* tetragonal As1 Si1 Ta1 (P4/nmm, #129): PBEsol with spin–orbit coupling dimensionless electron–phonon coupling (EPC) strength λ 0.23, relative contribution of the three lowest phonon branches to λ 26 %, superconducting transition temperature 0.00 K, anisotropic Tc 0.00 K, electronic heat capacity coefficient renormalised by electron-phonon coupling 2.1 mJ/(K² mol of formula units), Fermi-level density of states g(EF) summed over spin 0.24 per eV per atom
* Zr3Al4C6 (R-3m): r2SCAN meta-GGA dimensionless electron–phonon coupling (EPC) strength λ 0.22, relative contribution of the three lowest phonon branches to λ 11 %, superconducting transition temperature 0.00 K, anisotropic Tc 0.00 K, electronic heat capacity coefficient renormalised by electron-phonon coupling 5.6 mJ/(K² mol of formula units), Fermi-level density of states g(EF) summed over spin 0.15 per eV per atom